reaction Ni(dmap)* → Ni* + dmap* on Al-terminated NiAl(100), dmap: 1-dimethylamino-2-propoxide
functional: optB88-vdW//rev-vdW-DF2
remark: the same calculation in rev-vdW-DF2 missed its lab check
activation energy (Ea) relative to the adsorbed reactant state: 0.62 eV

elementary step Ir(CH2CHCH2)(CO)3* → Ir(CO)3* + CH2CHCH2* over Ir(211) in the presence of 7.7 preadsorbed NH species per nm², supercell area of 1.82 nm²
functional: rev-vdW-DF2
remark: this method missed its lab check on clean surfaces' barriers; an adsorbed state may be short-lived; it may split as it lands; the barrier may be far too high, as the path may not begin at the reactant's lowest pose
activation energy (Ea) relative to the adsorbed reactant state: 1.02 eV

splitting of surface-bound BH2N(C(CH3)(NCH3))(CH3) into surface-bound BHN(C(CH3)(NCH3))(CH3) and one hydrogen adatom on the (10-15) face of ruthenium
functional: RPBE//rev-vdW-DF2
remark: a lower, chelated state may have been missed
activation energy (Ea) relative to the adsorbed reactant state: 0.14 eV

the reaction Rh(acac)(cod)* → Rh(cyclo[CCH2CH2CHCHCH2CH2CH])(acac)* + H* on Rh(211) precovered with 5.6 Al per nm², 1.78 nm² cell, acac: acetylacetonate, cod: 1,5-cyclooctadiene
functional: rev-vdW-DF2
remark: this method missed its lab check on clean surfaces' barriers; it may split as it lands
activation energy (Ea) relative to the adsorbed reactant state: 0.66 eV

reaction RuCp2* → Ru(Cp)* + (Cp)* on Al-terminated RuAl(100) precovered with 6.2 CH3 per nm², supercell area of 1.61 nm²
functional: optB88-vdW//rev-vdW-DF2
remark: the same calculation in rev-vdW-DF2 missed its lab check on clean surfaces' barriers; the saddle has no imaginary mode on a rigid slab; a lower path may have been missed; DFT didn't follow the whole path
activation energy (Ea) relative to the adsorbed reactant state: 2.23 eV
energy of the activated complex relative to the reactant in the gas phase: 1.41 eV

the reaction Mo(PhEt)2* → Mo(PhEt)* + PhEt* on Mo(321), PhEt: ethylbenzene
functional: RPBE//rev-vdW-DF2
remark: an adsorbate's ring lies on the surface, and has nearly left its metal; the barrier may be too low, as DFT didn't follow the whole path
activation energy (Ea) relative to the adsorbed reactant state: 0.27 eV

the reaction Al(hfac)Cl* → AlCl* + hfac* on Al/Cu-terminated θ-CuAl2(101), hfac: hexafluoroacetylacetonate
functional: r²SCAN+rVV10//rev-vdW-DF2
remark: the same calculation in rev-vdW-DF2 missed its lab check; the saddle has no imaginary mode on a rigid slab
activation energy (Ea) relative to the adsorbed reactant state: 1.55 eV